DFT results

Compound; Space group; Case; Theory; Remark; Result
Ta2BaSe2S4; Cm; -; r²SCAN0; -; calculated band gap 2.61 eV
Au2NpGe2; I4/mmm; uniaxial strain ε = +0.75% along [100]; DFT-r2SCAN; "not the ground state; doubtful: the cells may be in different spin or electronic states, so their differences needn't come from the stated change"; volume 20.1 Å³/atom